First-principles data

* NpTeCl [Pmmn]: r²SCAN+rVV10 minimum Np–Cl interatomic distance 2.76 Å, minimum Np–Te interatomic distance 3.13 Å